TiSnTe4 (Cmc2_1); PBEsol+DMFT; largest lasting moment of a d shell in the paramagnet 0.088 μB; largest instantaneous moment of a d shell 1.591 μB; mass enhancement of the quasiparticles 1.131
BaV3O8 (P2_1/m); PBEsol+DMFT; largest lasting moment of a d shell in the paramagnet 0.921 μB; largest instantaneous moment of a d shell 1.595 μB
MnPd3PtNi3 (P-4m2); PBEsol+DMFT; largest lasting moment of a d shell in the paramagnet 3.843 μB; largest instantaneous moment of a d shell 3.958 μB
CoVRhSe4 (Cm); PBEsol+DMFT; largest lasting moment of a d shell in the paramagnet 1.388 μB; largest instantaneous moment of a d shell 2.165 μB